First-principles data

crystal	space group	system	method	result
CsVCl₆	F4̄3m, No. 216	-	hybrid DFT (HSE06)	theoretical lowest direct bandgap 2.05 eV
Ca6Cu5Si7	P-62m	-	DFT (r2SCAN)	mean atomic volume 20.1 Å³/atom
RuVSe	F4̄3m, No. 216	double counting: fixed, kelvin: 600	PBEsol+DMFT at 600 K with a fixed double counting	magnetic-ion share of the DMFT DOS at the gap edge where that share is smaller (0 if gapless or if a wide band sets the gap) 0.0 %
Mg₂Al₂Se₅	Cc, No. 9	-	r2SCAN+rVV10	theoretical band-gap energy 2.85 eV